* Mn<sub>4</sub>O<sub>8</sub>H<sub>3</sub> (space group Pm, No. 6): r2SCAN+U bulk elastic modulus 106 GPa
* Fe<sub>13</sub>Mn<sub>3</sub> (space group Amm2, No. 38): r2SCAN bulk elastic modulus 133 GPa